Within r2SCAN, FeGa12Y4 (Im-3m) is found to have an Y 4d projected DOS at the Fermi level (states/eV per Y atom) of 0.25, a Fe 3d projected DOS at the Fermi level (states/eV per Fe atom) of 0.81, a Ga 4s projected DOS at the Fermi level (states/eV per Ga atom) of 0.053 and a Ga 4p projected DOS at the Fermi level (states/eV per Ga atom) of 0.15.
Within r²SCAN+U, CeF8Na2Ni (P-1) is found to have a CBM effective mass of 13.00 m₀.
Within r2SCAN, C3Cr2Ti4Zn3 (C2/c) is found to have a Vzz(Cr) of 0.86 ×10²¹ V/m², an asymmetry parameter η of the Cr EFG tensor of 0.69, a magnitude of CQ(Cr) of 3.10 MHz and a highest nuclear quadrupole resonance frequency of chromium of 1.67 MHz.
Br8KTi2 (P-1) was studied in r²SCAN+U+rVV10 shifted to the HSE06 gap, where its refractive index n (λ → ∞) equals 1.88, its high-frequency dielectric constant ε∞ equals 3.55, its refractive index n (λ = 589 nm) equals 1.97, its birefringence Δn at long wavelengths equals 0.034, its Δn at 589 nm equals 0.026 and its optical absorption edge at 1 μm⁻¹ (direct transitions only) equals 1.64 eV.